First-principles data

LAK + defect scattering theory gives a nearest-neighbor H(i)–v(Ag) pair in Ag (Fm-3m) a dρ_0/dc (c → 0) of 4.56 μΩ cm per at.%.

r²SCAN molecular dynamics gives the recoil ejection of Mo from the surface of H/Mo(110) at a coverage of 7.2 atoms/nm² (single MD trajectory, 8.211 eV outward normal recoil of Mo (10 Mo-Mo, 2 Mo-H surface bonds, depth 1.11 Å below the top atom), cell area 0.84 nm², 0 K) an instantaneous Ek of Mo in the surface-normal direction at 139.39 fs of 0.87 eV and an instantaneous Ek of Mo in the surface-normal direction at 178.99 fs of 0.58 eV.

binary-encounter-Bethe (BEB) theory on G0W0 levels//ωB97X-D3(BJ) gives gaseous SnH2(CF3) (name: dihydrido(trifluoromethyl)tin) (remark: not checked against measurements) a total ionisation cross section σ_ion for 70 eV electrons of 9.40 Å², a total ionisation cross section σ_ion for 100 eV electrons of 9.47 Å², a total ionisation cross section σ_ion for 200 eV electrons of 8.01 Å², a total ionisation cross section σ_ion for 500 eV electrons of 5.00 Å² and a total ionisation cross section σ_ion for 1000 eV electrons of 3.11 Å².

r²SCAN+rVV10 predicts that the band of the torsion of OH bonded to Si (one mode per cell) at the reacting site before the step O-H* + O-MoO2Cl* → (O)2MoO2* + HCl (earlier: MoO2Cl2 binds at O-H and loses Cl as HCl) on Si(100)-(2×1), with one OH and one H on each dimer, and every OH on the same side of the row (1.2 nm² cell) (remark: not checked against measurements) has an out-of-plane IR intensity per cell of 1.5 km/mol.

HSE06 ΔSCF on r²SCAN+rVV10 geometries predicts that an N atom (bonded to 2 C and Sn, and to Zr of the surface; one of 2 alike) of intact adsorbed Sn(NMe2)4 on hydroxylated monoclinic ZrO2 (-111) facet with 4.5 μ-OH groups per nm² (adsorbed at an areal density of 0.75/nm²) (remark: not checked against measurements; a bond of the surface opens) has a N 1s BE shift vs. N bonded to 2 C and Sn in Sn(NMe2)4(g) of -0.42 eV.

r2SCAN meta-GGA predicts that a nearest-neighbor Mg(Si)–v(C) pair in 4H-SiC (4H polytype, charge -2, on the C site with 4 Si at 1.88 to 1.90 Å and the Si site with 4 C at 1.88 to 1.89 Å, atom: C with 3 Si at 1.81 to 1.82 Å and 1 Mg at 2.10 Å, 2.1 Å from the defect) (remark: the vacancy's electrons may be shared out unevenly) has a ground-state Bader charge of C of -2.75 e and a defect-induced change in the Bader charge on carbon of -0.02 e.

RPBE//rev-vdW-DF2 gives the reaction SiHI2* → SiI2* + H* on Mo/Si-terminated tetragonal MoSi2(110) a barrier height from the adsorbed reactant to the transition state of 0.84 eV.

PBE0-D3(BJ)//ωB97X-D3(BJ) predicts that the reactant complex of the gas-phase abstraction Ti(CH3)2Cp2 + OH → Ti(CH2)(CH3)Cp2 + H2O (multiplicity: doublet) (remark: not checked against measurements) has a H − H(separated reactants) at 298 K of -13.1 kJ/mol.

RPBE on r²SCAN geometries predicts that Hf dissolved in Ti2N (P4_2/mnm) (Δμi ≤ 0 and vacancy E_f ≥ 0 as the only bounds on the rich limits, no limits from other compounds) (remark: the same calculation in r2SCAN missed its lab check) has an equilibrium activation energy for diffusion by the Ti vacancy mechanism, relative to its most stable site (Ti-rich limit) of 5.58 eV and an equilibrium activation energy for diffusion by the Ti vacancy mechanism, relative to its most stable site (N-rich limit) of 3.80 eV.

r2SCAN meta-GGA gives an O atom (bonded to 2 Ga and 1 Zn; 2.62 Å from the defect) at interstitial H (charge -1; as H on metal; nearest metals Ga at 1.5 Å, Zn at 2.8 Å, Zn at 2.9 Å, Ga at 3.1 Å and Ga at 3.2 Å) in Ga-Zn-O in the amorphous phase (Ga:Zn at. ratio 1:1) (remark: not checked against measurements; a learned potential made the glass; usually not the lowest form at this charge; without the cell's charged background, about 0.2 eV higher per unit of positive charge; with the core hole its sign may differ) an initial-state O 1s binding energy relative to the average for oxygen in the defect-free film of 0.04 eV and an initial-state O 1s core-level binding energy shift relative to the same atom in the defect-free structure of -0.07 eV.

rev-vdW-DF2//r²SCAN+rVV10 predicts that the reaction NH3(g) + CH3* → NH2* + CH4(g) (exchange with a surface group; the molecule's H atom bonds to the surface group's C atom, and the rest of the molecule stays on the surface) at a surface Ga atom on Al0.5Ga0.5N(0001) surface, elsewhere covered by H (H on three top atoms in four, a neighbouring Ga bears H, 1.02 nm² cell) (remark: not checked against measurements; one random arrangement of the alloy) has a reaction barrier with respect to the adsorbed initial state of 1.47 eV, an energy of the activated complex with the isolated reactants taken as zero of -0.75 eV and a reverse activation barrier Ea,r with respect to the adsorbed products of 0.60 eV.

PBE0-D3(BJ)//ωB97X-D3(BJ) gives the gas-phase reaction Ru(cymene)(chd) + CH3 → Ru(cyclo[C(CH(CH2)(CH3))CHCHC(CH3)CHCH])(chd) + CH4 (chd: 1,3-cyclohexadiene, cymene: p-cymene) (remark: the same calculation in ωB97M-V missed its lab check on transition metals' reaction enthalpies) an enthalpy of reaction at 298 K of -18.1 kJ/mol.

r2SCAN meta-GGA gives an In atom (bonded to 5 O and 1 H; to 6 O without the defect; 1.86 Å from the defect) at interstitial H (charge -1; as H on metal; nearest metals Zn at 1.6 Å, In at 1.9 Å, In at 2.8 Å, Ga at 3.1 Å and In at 3.4 Å) in amorphous phase of In-Ga-Zn-O with 3:2:1 cation stoichiometry (remark: such values missed their lab check, which had only other elements; a learned potential made the glass; usually not the lowest form at this charge; includes a lasting rearrangement of the glass) a C_Q(¹¹⁵In) of 240 MHz and an electric field gradient asymmetry parameter of 0.56.

PBEsol on r²SCAN geometries predicts that Be(Al) in Al3Ru2 (I4/mmm) (lowest-energy inequivalent site, rich limits bounded by the elemental phases or spontaneous vacancy formation, competing compounds not considered) (remark: not checked against measurements) has a solution energy of Be under Ru-rich conditions, relative to bulk Be of -0.27 eV and a solution energy of Be under Al-rich conditions, relative to bulk Be of 0.85 eV.

PBEsol on r²SCAN geometries gives a C vacancy (4.4 Å into the electrode from the electrode's outer plane; nearest its centre are Ta at 2.3 Å, Ta at 2.3 Å and Ta at 2.3 Å) in a stack of monoclinic HfO2(001) between TaC(001) electrodes (remark: atoms' shifts narrowly missed their lab check; one small model of the interface; the stack has a lower, rebuilt form) an initial-state ΔBE(Ta 4f) due to the defect (avg. of 3 atoms, 2.3 Å from defect center) of -0.17 eV, an initial-state ΔBE(Ta 4f) due to the defect (avg. of 3 atoms, 2.4 Å from defect center) of -0.19 eV, an initial-state ΔBE(C 1s) due to the defect (avg. of 3 atoms, 3.1 Å from defect center) of 0.07 eV and an initial-state ΔBE(C 1s) due to the defect (avg. of 8 atoms, 3.2 Å from defect center) of 0.05 eV.

HSE06 hybrid DFT predicts that missing O atom with N added, near the boundary of amorphous SiO2 on amorphous InGaZnO4 (5.6 angstroms inside the SiO2 (amorphous) from interface 1) (remark: one site in one model) has a total spin moment in charge state -1 of 0.00 μ_B, a nearest-neighbor distance of the N atom, to Si, charge state -1 of 1.605 Å and an intrinsic atomic orbital (IAO) partial charge of N in charge state -1 of -1.23 e.

DFT (PBEsol) gives the band of the C-H stretch of CH bonded to three C (16 modes per cell) on diamond(100)-(2×1), with one H on each dimer atom (1.0 nm² surface cell) (remark: not checked against measurements; rough, from few k-points) an absolute IR intensity A per cell (E ∥ surface, both directions summed) of 380 km/mol.

RPBE//rev-vdW-DF2 predicts that the CH3OH* → CH3O* + H* step on the (0001) facet of Ru precovered with 1.3 hfac per nm² (1.59 nm² cell, hfac: hexafluoroacetylacetonate) (remark: not checked against measurements) has an energy of reaction with all species adsorbed separately of -0.40 eV.

HISS gives interstitial-type O defect near the boundary of non-crystalline Al2O3 on non-crystalline InGaZn4O7 (0.1 Å from interface 1 in a-Al2O3, bonded to 2 O for q = +2 and to 2 Al + 3 Zn for q = -2) (remark: one site in one model; not converged with the cell's size; its depth differs with its charge; the same calculation in HSE06 missed its lab check) an effective electron correlation energy, U_eff, of the defect in charge state +1 of -1.01 eV.

r²SCAN+rVV10 on rescaled r²SCAN geometries gives interstitial bromine diffusion in CoSi (P2_13) (Br kicks out Co and takes its lattice site en route) (remark: not checked against measurements; the small cell strains the interstitial, raising its energy; the small cell strains the saddle, raising its energy; an unconverged hop may be higher) a migration energy for three-dimensional diffusion excluding zero-point energy of 1.02 eV and a migration energy Em for three-dimensional diffusion including r2SCAN ZPE of 1.01 eV.

HSE06//r²SCAN+rVV10 gives AlN(0001) after 6.0 HF per nm² adsorb on a surface having three Al–OH and one Al–H2O per four top-layer Al atoms (1.00 nm² supercell) (remark: a rebuilt layer, which a real surface needn't reach; the polar slab has an unscreened field; the starting surface has a lower form) a vacuum potential energy step change from the unmodified surface, relative to the deep-slab potential of 1.31 eV.

DFT (PBEsol) gives the band of the bend of OH bonded to two Zn (one mode per cell) at the reacting site after the step O-H* + O-SiH3* → (O)2SiH2* + H2 (earlier: SiH3(NiPr2) binds at O-H and loses NiPr2 as HNiPr2) on amorphous InGaZnO4 with 6.9 OH per nm² (1.2 nm² cell) (remark: not checked against measurements; one small patch, and a learned potential made the glass; the product may have lower forms) an out-of-plane IR intensity per cell of 3.8 km/mol.

r²SCAN+rVV10 predicts that the etch step Cl(g) → Cl (on its neighbour Si), with none of the surface's bonds parted (the first reaction of Cl• near the Ge-Si back bond of (*Si)2(*SiCl)GeCl) on Si0.5Ge0.5(100)-(2×1), with one Cl on each dimer atom (near the site: one Si atom starts bonded to Si at 2.35, Ge at 2.38, Ge at 2.40, Ge at 2.40 Å, 1.22 nm² cell) (remark: not checked against measurements; its electronic state is in doubt; one random arrangement of the alloy; without the halogen atom's spin-orbit coupling) has a reaction energy referenced to the separated reactants of -1.81 eV.

rev-vdW-DF2 gives solid Fe(C6H8P)(C5H5) (C6H8P has SMILES PCc1cc[cH-]c1) (molecular crystal in the P21/c structure, primitive cell of 4 formula units) (remark: this method missed its lab check on differences between like compounds; this functional's sublimation energies depend on the pseudopotentials) an electronic sublimation energy (no vibrational corrections) of 97.1 kJ/mol, an enthalpy of sublimation at 298 K of 92.3 kJ/mol, a negative of the intermolecular contribution to the lattice energy (−U_inter) of 98.1 kJ/mol and an energy of the gas-phase optimised molecule relative to the isolated molecule in its crystal conformation of -1.0 kJ/mol.

DD-PBE0 predicts that hydrogen interstitial (H_i) in amorphous Sn-Zn oxide with Sn:Zn = 1:2 (simulation cell of 154 atoms, sample ID 3) (remark: a learned potential made the glass; not checked against measurements) has a +1/-1 charge-state transition level measured downward from the CBM (each charge at its preferred site, non-hydride configurations excluded at -1) of -0.41 eV and a CTL (+1/-1) depth from the CBM, most stable site at each charge of 0.12 eV.

PBE0-D3(BJ)//ωB97X-D3(BJ) predicts that the gas-phase dissociative ionization e⁻ + VO(OEt)3 → VO(OEt)2 + OEt⁺ (rearranged) + 2 e⁻ (remark: not checked against measurements) has a thermochemical threshold Eth(0 K) of 9.83 eV.

LC-ωPBE-D3(BJ)/SMD//B3LYP-D4 with no outer waters gives the aqueous conversion of [Ru(C4H3O6)(OH)(H2O)2] (octahedral, triplet, ligand bound by 1 alcohol O and 2 carboxyl O, protonated at alcohol O) to [Ru(C4H4O6)(OH)2(H2O)2] (octahedral, singlet, ligand bound by 1 alcohol O and 1 carboxyl O, protonated at alcohol O and carboxyl O) (balanced by liquid water; ligand, in any protonation state: L-tartrate) (remark: not checked against measurements) a standard Gibbs energy change at 25 °C of 34.9 kJ/mol.

PBE0-D3(BJ)/SMD//B3LYP-D4 gives the aqueous cleavage of the Si-As bond of SiH2(OH)-AsH2 (a cluster model of arsenic-doped silicon) by OH⁻ with N(CH3)4⁺ (associative reaction path, 1 M etchant as a preformed complex, 3 added explicit waters) (remark: this method missed its lab check; the change with temperature is unreliable) a decadic logarithm of the Eyring–Polanyi rate per bond in s⁻¹ at 80 °C with the pre-formed etchant complex at 1 mol dm⁻³ of 3.6.

HSE06-D3(BJ)//r²SCAN+rVV10 with a ωB97M-V cluster correction gives the etch step (*Ge)SiH2(OH) + H(g) → *Ge• + SiH3(OH)(g) (H• breaking the last Si-Ge back bond, from the Si side) on Ge(111), with one H on each top Ge atom (1.25 nm² cell) (remark: r2SCAN+rVV10 missed its lab check on barriers; no saddle was found; semilocal DFT tends to lower or remove radicals' barriers) an overall barrier including desorption (largest rise from any state to a later one) of 0.29 eV.

DFT (PBEsol) predicts that perovskite BaZrO3 with 1 Bi for Ba and 1 Li for Ba in 8 formula units (lowest arrangement found, stress-free, space group P4mm, pseudocubic axes a ≤ b ≤ c) (remark: not checked against measurements; the cell is polar, so this may be a frozen ferroelectric's response; includes local shifts around the defects) has a formal-charge ionic polarization of 22.8 μC cm⁻².

ωB97M-V//ωB97X-D3(BJ) predicts that the gas-phase ligand exchange Ir(acac)3 + AlH3 → IrH(acac)2 + AlH2(acac) (acac: acetylacetonate) (remark: not checked against measurements) has an enthalpy of reaction at 298 K of -179.3 kJ/mol, a Gibbs free energy change for the reaction at 100 °C and 1 bar of -197.4 kJ/mol, a Gibbs free energy change for the reaction at 200 °C and 1 bar of -203.2 kJ/mol, a Gibbs free energy change for the reaction at 300 °C and 1 bar of -209.1 kJ/mol and a Gibbs free energy change for the reaction at 400 °C and 1 bar of -215.1 kJ/mol.

PBE0-D3(BJ)/SMD//B3LYP-D4 gives H3PO4-mediated Si–O bond hydrolysis in Si(GeH3)3–OH (SiGe cluster model) in water (3 added explicit waters, c(etchant) = 1 mol/L, along the associative path) (remark: this method missed its lab check) a free energy of the pre-reaction complex with respect to the isolated reactants at 25 °C of 7.4 kJ/mol, a ΔG(separated reactants → TS1) for Si-O formation with 2 H transfers at 25 °C of 79.9 kJ/mol, a ΔG of the adduct intermediate with respect to the separate reactants at 25 °C of 76.7 kJ/mol, a Gibbs energy change from the separated reactants to transition state 2 (Si–O bond scission accompanied by 2 hydrogen transfers) at 25 °C of 78.9 kJ/mol and a ΔGPC relative to isolated reactants (T = 25 °C) of 11.0 kJ/mol.